Simulation summary

[PBEsol+DMFT] monoclinic indium niobate: largest persistent d-electron local moment in the paramagnet = 0.020 μB, largest instantaneous d-shell moment m_inst = 1.355 μB
[DFT (r2SCAN)] WAlO4 (space group C2/m), -0.5% biaxial strain in the (010) plane (remark: without LO-TO splitting): highest-frequency Γ mode without LO–TO splitting = 907 cm^-1
[MACE-MPA-0 (machine-learned potential)] AuSi (space group Immm), on the lattice of CuSi (remark: without LO-TO splitting): highest-frequency Γ mode without LO–TO splitting = 598 cm^-1
[hybrid DFT (HSE06)] MnRhTe (space group F4̄3m, No. 216): atomic volume = 19 Å³/atom
[PBEsol on HSE06 bands with spin–orbit coupling] GaAlS2Se (space group Cm), +1.2% uniaxial strain along [010]: isotropic average of the electron mobility at room temperature = 220.3 cm2/V·s, μ_n (∥ stress, 300 K) = 242.6 cm2/V·s, average electron mobility perpendicular to the stress at room temperature = 209.1 cm2/V·s, directionally averaged hole mobility at room temperature = 14.79 cm2/V·s, hole mobility along the stress direction at room temperature = 28.18 cm2/V·s, average μ_h normal to the stress axis at room temperature = 8.101 cm2/V·s
[mTASK] Sc2Te3 (space group P21/m): calculated lowest direct band-gap energy E_dir = 1.272 eV
[MACE-MPA-0 (machine-learned potential)] CaPdZn₆ (space group P4/mmm, No. 123): lowest ω_opt(Γ) (< 0 if imaginary) = 38.37 cm^-1
[r²SCAN-L] HfPt2Au (space group I4/mmm): atomic volume = 17 Å³/atom
[DFT (PBEsol)] CuAu2AsSe4 (space group I-42m): lowest ω_opt(Γ) (< 0 if imaginary) = 23.80 cm^-1
[r²SCAN+D3(BJ)-ATM] La₅Ta₂O₁₂ (space group C2/m, No. 12): atomic volume = 16 Å³/atom
[HISS] CaAg₃Ga₂ (space group Cmmm, No. 65), -2% (001) biaxial strain: calculated VBM–CBM gap = 0.0 eV
[hybrid DFT (HSE06)] PdPtNi₂GeSi (space group P4mm, No. 99), uniaxial [110] strain of -1.6%: N(E) within ~0.2 eV of E_F = 0.117 states/eV per atom, strain energy = 2.765 meV per atom, uniaxial tensile stress (negative in compression) = -4.336 GPa
[DFT (PBEsol)] Ta4CuAu2 (space group Cmmm), on the lattice of Ta4CuNi2: N(E) within ~0.2 eV of E_F = 0.622 states/eV per atom
[DFT (r2SCAN)] Sr₂CaZn (space group P4mm, No. 99): intrinsic resistivity at 300 K = 27 micro-ohm cm
[DFT (r2SCAN)] InAlB₂N₄ (space group I4̄2m, No. 121): calculated VBM–CBM gap = 3.2 eV
[DFT (r2SCAN)] V6Mo3MnCr2 (space group Cmmm): E_f = 0.0 eV/atom
[hybrid DFT (HSE06)] ε-tricobalt nitride, -0.75% (112̄0) biaxial strain: maximum local spin moment = 1.422 μB
[rVV10] WF5 (space group C2/c), +1.2% biaxial strain in the (001) plane: atomic volume = 14 Å³/atom
[DFT (LDA)] CaAgGaSe₂S (space group P1, No. 1): average electron effective mass = 0.15 m_e
[DFT (PBEsol)] AgHg₂InS₄ (space group I4̄2m, No. 121) (remark: doubtful): lattice thermal conductivity perpendicular to the c axis at room temperature = 1.038 W m-1 K-1
[DFT (r2SCAN)] fergusonite LaNbO4 (space group C2/c), +1.2% biaxial strain in the (001) plane: first-shell Nb bond distance (max.) = 1.885 angstrom
[optPBE-vdW] Al4AsTe3 (space group I4/mmm): lowest ω_opt(Γ) (< 0 if imaginary) = -83.53 cm^-1
[r²SCAN+rVV10] Cu4PtAl5 (space group P4/mmm): N(E) within ~0.2 eV of E_F = 0.228 states/eV per atom
[rigid-ion Morse (force field)] MgAl₂GeO₆ (space group R3, No. 146) (remark: without LO-TO splitting): highest-frequency Γ mode without LO–TO splitting = 886 cm^-1